## gaseous Hf(vinyl)(NMe2)3⁻, doublet, anion of: tris(dimethylamido)(vinyl)hafnium
ωB97X-D3(BJ) results
remark: the ion is at best metastable
largest N-Hf-N angle: 111 degrees